Simulation summary

compound & symmetry & case & functional & remark & result & experiment \\
\hline
Hf2Zr3SiCN3 & Imm2 & - & PBEsol & - & mean nearest-neighbour (NN) distance of silicon for a coordination number of 6 2.491 Å & - \\
L11 NiCu(11-20) slab & R-3m & 6.2 Å thin film & RPBE & - & work function Φ 4.01 eV & - \\
TiNbRu2(110) slab & P4/mmm & 4.3 Å thin film & AM05 & doubtful & near-Fermi-level density of states (DOS, window half-width ≈ 0.2 eV) 0.815 states/eV per atom & - \\
B20 NiSi(001) slab & - & 8.9 Å thin film & PBE & - & work function Φ 4.71 eV & NiSi (Pnma): work function 4.7 eV \\
ordered Ga0.5Al1.5O3 & R3 & Sn replacing Al (Sn_Al) (site 1 of 3), site fraction 1/12 & r2SCAN & - & net spin magnetization integrated over the cell 0.999 μ_B; highest spin moment of any atom 0.339 μ_B & - \\
Bi2Te3 & R-3m & sheet, number of layers: 3 & PBE+D3(BJ) & - & cleavage energy 0.46 J/m^2 & - \\
BaMgBO3F & P-6 & - & SevenNet-l3i5 (machine-learned potential) & - & V/N 14.0 A^3/atom & - \\
Na2CdSnTe4 & I-42m & - & PBEsol & - & enthalpy of formation -0.49 eV/atom & - \\
ZrN & P63/mmc & neutral Zr vacancy (V_Zr), 36-atom simulation cell, +1.5% equibiaxial strain parallel to (0001) & PBEsol & - & near-Fermi-level density of states (DOS, window half-width ≈ 0.4 eV) 0.273 states/eV per atom & - \\
hcp Ag & P63/mmc & (0001) surface, 11.8 Å film & MS2 & doubtful: it includes the strain energy of another functional's geometry & surface formation energy 1.04 J/m^2 & Ag (Fm-3m): mean surface energy 1.14 J/m² (crystal-vapour) \\
WMo2S6 & - & neutral S vacancy (V_S) in a sheet, 36 atoms/cell & PBE & - & conduction band minimum below the vacuum level 4.60 eV & - \\
LaCo2B2 & I4/mmm & - & PBEsol & - & cell length a 3.565 Å; cell length c 10.13 Å; crystal density 7.183 g/cc; average nearest-neighbor distance 2.187 Å; separation of the closest pair of atoms 1.977 Å & a = 3.61, c = 10.2 Å (ThCr2Si2 type, polycrystal, powder X-ray diffraction) \\
TiSi2O6 & C2/c & - & PBE & - & cell length a 9.749 Å; lattice parameter b 8.827 Å; cell length c 5.370 Å; crystal density 3.059 g/cc; average nearest-neighbor distance 1.659 Å; cell angle beta (conventional cell) 110.0 ° & - \\
Al4Se3S & P3m1 & neutral Se-on-S antisite, 32-atom cell, from the pure elements & r2SCAN+rVV10 & doubtful: it includes the strain energy of another functional's geometry & energy of formation 0.40 eV & - \\
In2AlAs2Sb(11-20) slab & P3m1 & 6.5 Å thin film & PBEsol & - & theoretical direct gap Eg,dir 0.460 eV & - \\
Ni2P2S3Te3 & Cm & - & rev-vdW-DF2 & - & V/N 22.2 A^3/atom & - \\